formula & system & method & remark & result \\
\hline
bare AlN(10-10) & ordered monolayer of the carboxylic acid C5H10O2 (R-COOH → RCOO* + H*, R = butyl, H* on a surface anion) & r2SCAN+rVV10 on rev-vdW-DF2 geometries & this kind of calculation missed its lab check & packing density with the lowest energy per molecule among 2.59, 3.24 and 4.32 3.24 molecules/nm² \\
bare anatase TiO2(101) slab & ordered monolayer of the phosphonic acid C11H26NO3P (R-PO(OH)2 → RPO3H* + H*, R = 11-aminoundecyl, H* on a surface anion) & r2SCAN+rVV10 on rev-vdW-DF2 geometries & this kind of calculation missed its lab check; at one density or more, protons moved, so the layer isn't quite the equation's product & packing density with the lowest energy per molecule among 2.58, 3.45 and 5.17 2.58 molecules/nm² \\
bare (10-10) surface of GaN & ordered monolayer of the sulfonic acid C6H6O3S (R-SO3H → RSO3* + H*, R = phenyl, H* on a surface anion) & r2SCAN+rVV10 on rev-vdW-DF2 geometries & this kind of calculation missed its lab check & packing density with the lowest energy per molecule among 2.43, 3.04 and 4.06 3.04 molecules/nm² \\
bare Pt(111) surface & ordered monolayer of the sulfonic acid C6H6O3S (R-SO3H → RSO3* + ½ H2, R = phenyl) & rev-vdW-DF2 & this kind of calculation missed its lab check; at one density or more, includes a rearrangement of the surface & packing density with the lowest energy per molecule among 3.75, 4.28 and 5 5.00 molecules/nm² \\
bare Ta(110) surface & ordered monolayer of the amine C12H27N (R-NH2 → RNH2*, R = dodecyl) & r2SCAN+rVV10 on rev-vdW-DF2 geometries & this kind of calculation missed its lab check & packing density with the lowest energy per molecule among 3.72, 4.35 and 5.21 3.72 molecules/nm² \\
bare monoclinic ZrO2(-111) & ordered monolayer of the amine C6H7N (R-NH2 → RNH2*, R = phenyl) & rev-vdW-DF2 & this kind of calculation missed its lab check & more stable of the coverages 2.25 and 4.51 by energy per molecule 2.25 molecules/nm² \\
bare (110) surface of NiAl & ordered monolayer of the phosphonic acid C4H11O3P (R-PO(OH)2 → RPO3* + H2, R = butyl) & optB88-vdW on rev-vdW-DF2 geometries & this kind of calculation missed its lab check; at one density or more, the molecules pull a cation off the surface, and may etch it & more stable of the coverages 3.46 and 4.33 by energy per molecule 3.46 molecules/nm² \\
bare ZnO(10-10) in the wurtzite structure & ordered monolayer of the amine C18H39N (R-NH2 → RNH2*, R = octadecyl) & BEEF-vdW on rev-vdW-DF2 geometries & this kind of calculation missed its lab check & packing density with the lowest energy per molecule among 2.98, 3.98 and 4.47 2.98 molecules/nm² \\
bare Au(111) surface & ordered monolayer of the amine C6H7N (R-NH2 → RNH2*, R = phenyl) & optB88-vdW on rev-vdW-DF2 geometries & this kind of calculation missed its lab check; without the herringbone reconstruction; at one density or more, no molecule is bonded to the surface; at one density or more, not every molecule is bonded to the surface & packing density with the lowest energy per molecule among 3.43, 3.92 and 4.58 3.92 molecules/nm² \\
bare (110) surface of RuAl & ordered monolayer of the phosphonic acid C18H39O3P (R-PO(OH)2 → RPO3H* + ½ H2, R = octadecyl) & BEEF-vdW on rev-vdW-DF2 geometries & this kind of calculation missed its lab check; r2SCAN+rVV10's magnetism here may be an artefact & more stable of the coverages 3.19 and 3.99 by energy per molecule 3.19 molecules/nm² \\
bare Ir(111) surface & ordered monolayer of the carboxylic acid C13H10O2 (R-COOH → RCOO* + ½ H2, R = biphenyl-4-yl) & optB88-vdW on rev-vdW-DF2 geometries & this kind of calculation missed its lab check & packing density with the lowest energy per molecule among 3.93, 4.49 and 5.24 4.49 molecules/nm² \\
bare Rh(111) surface & ordered monolayer of the phosphonic acid C6H7O3P (R-PO(OH)2 → RPO3* + H2, R = phenyl) & optB88-vdW on rev-vdW-DF2 geometries & this kind of calculation missed its lab check & packing density with the lowest energy per molecule among 3.22, 4.02 and 4.6 4.02 molecules/nm² \\
bare tetragonal SrTiO3(001), TiO2-ended & ordered monolayer of C6H6O (R-OH → RO* + H*, R = phenyl, H* on a surface anion) & optB88-vdW on rev-vdW-DF2 geometries & this kind of calculation missed its lab check & packing density with the lowest energy per molecule among 2.2, 3.3 and 4.95 2.20 molecules/nm² \\
bare Ti(0001) surface & ordered monolayer of the thiol C12H26S (R-SH → RS* + ½ H2, R = dodecyl) & optB88-vdW on rev-vdW-DF2 geometries & this kind of calculation missed its lab check; r2SCAN+rVV10's magnetism here may be an artefact; at one density or more, without spin, though the layer may be magnetic & packing density with the lowest energy per molecule among 3.85, 4.49 and 5.39 3.85 molecules/nm² \\
bare Re(0001) & ordered monolayer of the thiol C10H5F17S (R-SH → RS* + ½ H2, R = 1H,1H,2H,2H-perfluorodecyl) & r2SCAN+rVV10 on rev-vdW-DF2 geometries & this kind of calculation missed its lab check & packing density with the lowest energy per molecule among 2.54, 3.05 and 3.81 3.05 molecules/nm² \\
adsorbate-free θ-phase TaN(0001) with Ta as the top layer & ordered monolayer of the amine C6H7N (R-NH2 → RNH2*, R = phenyl) & optB88-vdW on rev-vdW-DF2 geometries & this kind of calculation missed its lab check; at one density or more, a ring has leant over, and binds through its carbons & packing density with the lowest energy per molecule among 3.36, 3.84 and 4.48 3.36 molecules/nm² \\
bare (100) surface of TiC & ordered monolayer of the thiol C8H18S (R-SH → RS* + ½ H2, R = octyl) & optB88-vdW on rev-vdW-DF2 geometries & this kind of calculation missed its lab check & packing density with the lowest energy per molecule among 3.57, 4.29 and 5.36 3.57 molecules/nm² \\
bare Al(111) surface & ordered monolayer of the phosphonic acid C11H25O3P (R-PO(OH)2 → RPO3H* + ½ H2, R = undecyl) & r2SCAN+rVV10 on rev-vdW-DF2 geometries & this kind of calculation missed its lab check & packing density with the lowest energy per molecule among 3.63, 4.15 and 4.84 4.84 molecules/nm² \\
bare Ag(111) & ordered monolayer of the carboxylic acid C11H5F17O2 (R-COOH → RCOO* + ½ H2, R = 1H,1H,2H,2H-perfluorodecyl) & BEEF-vdW on rev-vdW-DF2 geometries & this kind of calculation missed its lab check & packing density with the lowest energy per molecule among 2.32, 2.78 and 3.47 3.47 molecules/nm² \\